Computed values

With r²SCAN+rVV10, we obtain for Hf1 Nb1 Se2 Te2 in C2/m a smallest first-neighbour distance of niobium of 2.632 angstrom and a maximum first-shell Nb–neighbour separation r_max of 2.809 angstrom. Calculations on C4 Nb2 Ta1 Ti1 in P2/m with DFT-r2SCAN yield a smallest first-neighbour distance of niobium of 2.230 angstrom and a maximum first-shell Nb–neighbour separation r_max of 2.245 angstrom. With DFT-r2SCAN, we obtain for Al9 Nb1 Ti2 in C2/m a smallest first-neighbour distance of niobium of 2.715 angstrom and a maximum first-shell Nb–neighbour separation r_max of 2.879 angstrom. With DFT-r2SCAN, we obtain for Ca2 N3 Nb1 in C2/c a smallest first-neighbour distance of niobium of 1.875 angstrom and a maximum first-shell Nb–neighbour separation r_max of 2.016 angstrom.